{"compound": "AgCd2AlSe4", "space_group": "I-42m, #121", "method": "PET-MAD-S 1.6 (machine-learned potential)", "remark": "without LO-TO splitting", "highest optical phonon frequency at Γ [cm-1]": 342}
{"compound": "MgNaN", "space_group": "Ama2, #40", "method": "DFT-r2SCAN", "remark": "doubtful", "E_form [eV per atom]": -0.07}
{"compound": "ScZrBi", "space_group": "P4/nmm, #129", "method": "vdW-DF2", "calculated energy band gap [eV]": 0.00}
{"compound": "BaNiSi2", "space_group": "R3m", "method": "DFT-PBEsol", "softest optical mode frequency at q = 0 (negative if unstable) [cm-1]": 103.7, "ρph(300 K) in the ab plane [μΩ·cm]": 29.63, "phonon-limited resistivity along the c axis at room temperature [μΩ·cm]": 86.42, "electron-phonon coupling strength λ": 0.419, "electron mean free path λ (300 K) [nm]": 6.044}
{"compound": "Cu7P", "space_group": "Fm-3m, #225", "method": "DFT-HSE06", "electronic DOS in a window of about ±0.2 eV centered on the Fermi energy [states/eV per atom]": 0.189}
{"compound": "In2Al2NP3", "space_group": "Amm2", "system": "-4.5% biaxial strain in the (001) plane", "method": "DFT-r2SCAN", "E_strained − E_unstrained [meV atom⁻¹]": 33.34, "direction-averaged in-plane stress σip (positive for tension) [GPa]": -6.228}
{"compound": "Sr4AsBiO", "space_group": "I4mm, #107", "system": "on the lattice of Sr4PBiO", "method": "DFT-PBEsol", "remark": "without LO-TO splitting", "highest optical phonon frequency at Γ [cm-1]": 317}
{"compound": "TaNb2Au6In3", "space_group": "Cmmm, #65", "method": "DFT-HSE06", "E_form [eV per atom]": -0.12}